Q: What does HSE06@PBE give for Na₂LiInF₆ in Fm3̄m, no. 225?
A: The theoretical lowest direct bandgap is 7.101 eV.

Q: What does PET-MAD-S 1.6 (machine-learned potential) give for In2BAsSb2 in Pm?
A: The K0 is 57 GPa.

Task: estimate the GGA-PBE result for Pb₄Ta₂O₉ in P3̄m1, no. 164.
Answer: average electron effective mass 0.60 mₑ

Q: What does MACE-MPA-0 (machine-learned potential) give for Mn₄CoP in P4/mcc, no. 124?
A: The lowest zone-center optical phonon frequency (negative if imaginary) is 78.03 1/cm.

Task: estimate the r²SCAN+rVV10 result for La₃InO in Pm3̄m, no. 221 (lattice parameters set to Pr₃InO values).
Answer: νH 0.271, polycrystalline longitudinal sound velocity 4.488 km/s, transverse acoustic velocity vT in polycrystalline form 2.515 km/s and θD from the mean sound velocity 285.3 K

Q: What does MACE-MPA-0 (machine-learned potential) give for ordered Zr₀.₅Ti₀.₅N in P4/mmm, no. 123 (+1.5% equibiaxial strain in (100))?
A: The energy difference ΔE with respect to the unstrained lattice is 6.763 meV/atom and the mean in-plane normal stress in the tension-positive convention is 6.442 GPa.

Q: What does AM05 give for L11 CuPt?
A: The mean density of states in a window of roughly ±0.2 eV centred on EF is 0.425 states/eV per atom and the ⟨vF⟩ is 7.391 10⁵ m/s.

Q: What does GGA-PBEsol give for tungsten trisulfide in P4/ncc, no. 130?
A: The volume per atom is 24 Å³/atom.